Simulation summary

r2SCAN on r2SCAN+rVV10 geometries predicts that a (101̄0) slab in vacuum with 6 cation layers cleaved from bulk wurtzite GaN (space group P6_3mc) (dopants in the middle layers: 1 Y for Ga in a bare 2×1 cell of 33 Å²) (remark: not checked against measurements) has a solution energy (taking up rock-salt YN and giving off wurtzite GaN) of 1.449 eV per Y and a magnitude of the change on doping in the vacuum-level step of 0.20 eV.
r2SCAN+rVV10 predicts that an M-phase (P21/c) Hf₀.₅Zr₀.₅O₂ (001) film with 6 layers of metal ions and vacuum on both sides (Hf and Zr in alternate planes, 2×1 cell, bare, doped with 1 Y for Hf and 1 interstitial H per 53 Å² cell, dopants in the second cation layer at the face with the lower vacuum level before doping) (remark: not checked against measurements; includes a move of the H to the surface) has a solution energy (taking up bixbyite Y2O3 and H2O and giving off monoclinic HfO2) of -1.010 eV per Y and a change on doping in the vacuum-level step (face with the higher vacuum level before doping minus face with the lower vacuum level before doping) of 1.39 eV.
r2SCAN+rVV10 gives a free-standing (001) film of 6 cation layers cut from antipolar orthorhombic (Pbca) HfO2 (indexed on a 10.0 × 5.2 × 5.0 Å cell, bare, doped with 2 Y for Hf and 1 O vacancy per 52 Å² cell, dopants in the second cation layer) (remark: not checked against measurements; includes a lasting rearrangement of the host; includes a move of the O vacancy to the surface) a solution energy (taking up bixbyite Y2O3 and giving off monoclinic HfO2) of 0.042 eV per Y and a change on doping in the vacuum-level step (face near the dopants minus far face) of -0.53 eV.